| crystal | symmetry | system | functional | remark | lowest resonance frequency of phonon scattering from scattering phase shifts, sharp and broad resonances alike [THz] |
|---|---|---|---|---|---|
| α-Ga2O3 | R-3c | interstitial H, charge +1 | r2SCAN + T-matrix | not checked against measurements; the defect's scattering is probably a little low; a charged defect's resonance can depend on the cell's size | 4.1 |
| α-Al2O3 | - | substitutional Sb on the Al site (Sb_Al), charge +2 | HSE06 (partly with r2SCAN force constants) + T-matrix | not checked against measurements; the defect's scattering is probably a little low; a charged defect's resonance can depend on the cell's size | 5.3 |
| ZnInGaO4 | R3m | Sn on Zn's site, ordered model, charge +2 | HSE06 (partly with r2SCAN force constants) + T-matrix | not checked against measurements; the defect's scattering is probably a little low; a charged defect's resonance can depend on the cell's size; the real, disordered material conducts heat much less well | 5.1 |
| wurtzite AlN | - | substitutional Ti on the Al site (Ti_Al), neutral, 1 unpaired electron | r2SCAN + T-matrix | not checked against measurements; leaves out scattering by the defect's spin or reorientation | 4.4 |
| beta-Si3N4 | - | substitutional Hf on the Si site (Hf_Si), neutral | PBEsol (partly with r2SCAN force constants) + T-matrix | not checked against measurements; this method makes the pure crystal's conductivity far too high | 2.8 |
| B1 MgO | - | substitutional H on the O site (H_O), charge +1 | HSE06 (partly with r2SCAN force constants) + T-matrix | not checked against measurements; the defect's scattering is probably a little low; a charged defect's resonance can depend on the cell's size | 11 |
| α-GaN | - | Al interstitial defect (Al_i), charge +1 | HSE06 (partly with r2SCAN force constants) + T-matrix | not checked against measurements; the defect's scattering is probably a little low; a charged defect's resonance can depend on the cell's size; rough, as an atom is too loosely held to be harmonic | 1.8 |